1. LiNiPO4 (Pc), element: Li: r2SCAN+U average binding energy of the Li atoms 4.79 eV per atom, V_avg for 100% Li extraction 4.79 V, ΔV/V_0 on Li insertion (V_0 = volume of the Li-free host) -5.4 %, decomposition energy after full lithium extraction (negative if stable) 187 meV/atom, average voltage for full Li extraction 4.79 V
2. LiNiAsO4 (Cmcm, no. 63), element: Li: r2SCAN+U average binding energy of the Li atoms 4.92 eV per atom, V_avg for 100% Li extraction 4.92 V, ΔV/V_0 on Li insertion (V_0 = volume of the Li-free host) 12.5 %, decomposition energy after full lithium extraction (negative if stable) 111 meV/atom, average voltage for full Li extraction 4.92 V
3. LiFeSiO4 (Pc, no. 7), element: Li: r2SCAN+U average binding energy of the Li atoms 5.23 eV per atom, V_avg for 100% Li extraction 5.23 V, ΔV/V_0 on Li insertion (V_0 = volume of the Li-free host) -12.9 %, decomposition energy after full lithium extraction (negative if stable) 326 meV/atom, average voltage for full Li extraction 5.23 V
4. LiCoP2O7 (P2_1, no. 4), element: Li: r2SCAN+U average binding energy of the Li atoms 5.65 eV per atom, V_avg for 100% Li extraction 5.65 V, ΔV/V_0 on Li insertion (V_0 = volume of the Li-free host) 10.4 %, decomposition energy after full lithium extraction (negative if stable) 127 meV/atom, average voltage for full Li extraction 5.65 V
5. LiNiVO4 (Imma, no. 74), element: Li: PBE+U average binding energy of the Li atoms 4.87 eV per atom, V_avg for 100% Li extraction 4.87 V, ΔV/V_0 on Li insertion (V_0 = volume of the Li-free host) 12.0 %
6. LiNiVF6 (P4_2nm, no. 102), element: Li: r2SCAN+U average binding energy of the Li atoms 4.49 eV per atom, V_avg for 100% Li extraction 4.49 V, ΔV/V_0 on Li insertion (V_0 = volume of the Li-free host) 0.6 %, decomposition energy after full lithium extraction (negative if stable) 31 meV/atom, average voltage for full Li extraction 4.49 V
7. Li2Co2(SO4)3 (Fmm2, no. 42), element: Li: r2SCAN+U average binding energy of the Li atoms 5.14 eV per atom, V_avg for 100% Li extraction 5.14 V, ΔV/V_0 on Li insertion (V_0 = volume of the Li-free host) -0.2 %, decomposition energy after full lithium extraction (negative if stable) 44 meV/atom, average voltage for full Li extraction 5.14 V
8. LiNiFeV2O8 (P-1, no. 2), element: Li: r2SCAN meta-GGA average binding energy of the Li atoms 4.18 eV per atom, V_avg for 100% Li extraction 4.18 V, ΔV/V_0 on Li insertion (V_0 = volume of the Li-free host) 14.2 %, decomposition energy after full lithium extraction (negative if stable) 46 meV/atom, average voltage for full Li extraction 4.18 V
9. Li2Ni3F12 (P312, no. 149), element: Li: r2SCAN meta-GGA average binding energy of the Li atoms 6.95 eV per atom, V_avg for 100% Li extraction 6.95 V, ΔV/V_0 on Li insertion (V_0 = volume of the Li-free host) -1.9 %, decomposition energy after full lithium extraction (negative if stable) 39 meV/atom, average voltage for full Li extraction 6.95 V
10. LiMn2GeO6 (P-1, no. 2), element: Li: r2SCAN+U average binding energy of the Li atoms 4.30 eV per atom, V_avg for 100% Li extraction 4.30 V, ΔV/V_0 on Li insertion (V_0 = volume of the Li-free host) 8.2 %, decomposition energy after full lithium extraction (negative if stable) 113 meV/atom, average voltage for full Li extraction 4.30 V
11. LiInRh4O8 (F-43m, no. 216): r2SCAN meta-GGA average binding energy of the Li atoms 3.86 eV per atom, ΔV/V_0 on Li insertion (V_0 = volume of the Li-free host) -1.3 %, V_avg for 100% Li extraction 3.86 V, decomposition energy after full lithium extraction (negative if stable) 85 meV/atom, energy above hull after full Li removal 85 meV/atom
12. Li2Mn2(SO4)3 (Fmm2, no. 42), element: Li: r2SCAN meta-GGA average binding energy of the Li atoms 4.30 eV per atom, V_avg for 100% Li extraction 4.30 V, ΔV/V_0 on Li insertion (V_0 = volume of the Li-free host) 0.9 %, average voltage for full Li extraction 4.30 V